Simulation summary

DFT-r2SCAN run on HfTaIr2SnBi (P-4m2, no. 115) finished: bulk modulus = 173 GPa